Simulation summary

Compound	System	Theory	Remark	Result
Al$_2$O$_3$ on (0001) Al$_{0.25}$Ga$_{0.75}$N	added S atom (bonded to 3 Al at 2.23 to 2.25 Å; 0.7 Å into the Al0.25Ga0.75N from the interface at the N face (000-1) of Al0.25Ga0.75N) at an N dangling bond (backed by three Al) with S in place of the N (charge 0; 0.7 Å into the Al0.25Ga0.75N from the interface at the N face (000-1) of Al0.25Ga0.75N) in a stack	r2SCAN ΔSCF on HSE06 geometries	atoms' shifts narrowly missed their lab check; one small model of the interface; the glass has partly ordered	S 2p3/2 BE referenced to the Al$_{0.25}$Ga$_{0.75}$N VBM (calibrated to a single experimental peak) 160.26 eV
gaseous Hf(NMe2)3(SMe)	name: tris(dimethylamido)(methanethiolato)hafnium	ωB97X-D3(BJ)	-	zero-point energy 7.751 eV
BCl$_3$* dissociation to BCl$_2$* + Cl* at the (100) surface of rhodium	-	harmonic transition-state theory on RPBE//rev-vdW-DF2	-	log10 of the forward rate coefficient in s⁻¹ at 200 °C 13.0; log10 of the forward rate coefficient in s⁻¹ at 300 °C 13.1; log10 of the forward rate coefficient in s⁻¹ at 400 °C 13.1; log10 of the reverse rate constant in s⁻¹ at 300 °C, per site at unit coverages 4.2; log10 of the reaction probability per gas-surface collision at 300 °C -1.4
(0001) LaF$_3$ surface	ligand transfer F* + AlCl(CH3)2 → Cl* + AlF(CH3)2, which hands Cl to a top La atom (originally bonded to 9 F; already with 1 Cl in place of as many F), surface area of 1.33 nm² per cell	HSE06-D3(BJ)//r2SCAN+rVV10	r2SCAN+rVV10 missed its lab check on barriers; a higher saddle may lie on the way; a lower path may exist; other bonds change too; the products lie above the transition state; the saddle covers only part of the step; the saddle may be that of another motion	ΔE‡ relative to the adsorbed state 0.36 eV; E$_{TS}$ relative to the separated reactants -1.60 eV